With r2SCAN+D3(BJ), we obtain for AuS₂Cl (C222₁) (+0.5% uniaxial deformation along [100]) (remark: doubtful) a m_h* (harmonic average over directions) of 0.795 m_0.

Calculations on Li₄SnSiS₆ (Cm) with DFT (PBEsol) yield an electron effective mass m* of 0.40 m_0.

Calculations on V₄C₂InSn (P6̄m2) (lattice parameters set to V₄C₂SnGe values) with DFT-LDA yield a calculated band gap E_g of 0.00 eV.

Calculations on Cr5Co (Cmmm) (on the lattice of V5Co) with DFT (PBEsol) yield a calculated band gap E_g of 0.00 eV.

With DFT-LDA, we obtain for C₄H₅N₃O₂ (P1) a calculated band gap E_g of 2.16 eV.

Calculations on MgAg₂GeSe₄ (Ama2) with vdW-DF (remark: doubtful: it includes the strain energy of another functional's geometry) yield an energy relative to the I4̄2m ordering of 69.64 meV per atom.

Calculations on Cs₈SeSTe₂ (P2/m) with r2SCAN meta-GGA yield a heat of formation of -1.24 eV atom⁻¹.

Calculations on CaNiSi2 (Cmmm) with HSE06 hybrid DFT yield a bulk modulus K of 102 GPa.

Calculations on Cs₂AuP (Cmcm) with r2SCAN meta-GGA yield a heat of formation of -0.58 eV atom⁻¹.

Calculations on Ga₃AlSe₃S (P3m1) (under biaxial strain of +1.5% in the (0001) plane, other dimensions fixed) with HSE06+D3 yield an average nearest-neighbour interatomic distance of 2.437 Å, a shortest Ga–neighbor distance in the first coordination shell of 2.384 Å and a longest Ga bond length in the first coordination shell of 2.504 Å.

Calculations on As4GeS8 (F-43m) (at 4.5 GPa) with rSCAN yield an average volume per atom of 20.8 Å3/atom.

Calculations on LaCoZn (P6̄2m) with SevenNet-0 (machine-learned potential) yield an elastic modulus C44 of 19.47 GPa, a ν (Hill average) of 0.411, a longitudinal acoustic velocity (polycrystalline average) of 3.494 km/s, a v_t (polycrystal) of 1.356 km/s and a Debye temperature Θ_D from the average sound velocity of 170.0 K.